Simulation summary

Compound, Symmetry, System, Functional, Remark, Result, lab value
monoclinic PbS, #11, pressurized to 1.5 GPa, M06-SX, -, calculated smallest direct gap 1.393 eV, "PbS (rocksalt, Fm-3m) at ambient pressure: smallest direct gap 0.41 eV (300 K)"
rhombohedral Al4CdP4Te, #160, uniaxial strain ∥ [11-20]: +2%, HISS, -, "calculated smallest direct gap 1.907 eV; energy relative to the unstrained cell 3.223 meV/atom; uniaxial stress, positive in tension 2.273 GPa", -
orthorhombic AgScBaS2Se, #63, pressurized to 2 GPa, optB88-vdW, -, calculated smallest direct gap 1.220 eV, -
Hf2SnS4TeSe, Cm, +2.25% shear strain between [100] and [010], HSE06+D3(BJ), doubtful, calculated smallest direct gap 1.195 eV; energy relative to the unstrained cell 0.625 meV/atom, -